According to a mean-field microkinetic model on rev-vdW-DF2 (worse than guessing on published processes), [RhCl(CO)₂]2 + NH₃ thermal ALD of Rh on an Rh(211) substrate (doses: 10 Pa for 2 s then 100 Pa for 10 s, with 5 s purges) (remark: this model missed its lab check; every site acts as a step edge in the model; the model has no sink for the precursor's carbon, so any that stays limits growth; self-limited growth; growth may be false, as it's under a layer whose volatility is assumed) has a net per-cycle Rh growth at 100 °C of 4.0 atoms/nm². At the scalar-relativistic r2SCAN level, a pair of neutral Si and Rh atoms in vacuum (lowest electronic state found, positive if the Rh end is positive) shows a dipole moment μ at an interatomic distance of 0.5 Å of 0.27 D, a dipole moment μ at an interatomic distance of 0.6 Å of 3.03 D, a dipole moment μ at an interatomic distance of 0.7 Å of 0.99 D, a dipole moment μ at an interatomic distance of 0.8 Å of 2.05 D, a dipole moment μ at an interatomic distance of 0.9 Å of 3.42 D and a dipole moment μ at an interatomic distance of 1 Å of 3.55 D.